{"formula": "Au3CsSe2", "sg": "No. 164", "case": "-0.75% (10-10) biaxial strain", "xc": "GGA-PBEsol", "energy relative to the unstrained cell [meV/atom]": 0.155, "mean in-plane stress, positive in tension [GPa]": -0.119}
{"formula": "YSc2N3", "sg": "P4/mmm", "case": "-1.5% biaxial strain in the (100) plane", "xc": "GGA-PBEsol", "energy relative to the unstrained cell [meV/atom]": 8.250, "mean in-plane stress, positive in tension [GPa]": -6.926}
{"formula": "ordered CsCl0.2Br0.8", "sg": "No. 87", "case": "strained +3% in shear between [100] and [001]", "xc": "PET-OMat-S (machine-learned potential)", "energy relative to the unstrained cell [meV/atom]": 0.471, "shear stress [GPa]": 0.102}
{"formula": "Ti2ZrBa3O9", "sg": "No. 25", "case": "under uniaxial strain of +2% in the [001] direction", "xc": "GGA-PBEsol", "energy relative to the unstrained cell [meV/atom]": 2.143, "uniaxial stress, positive in tension [GPa]": 2.631}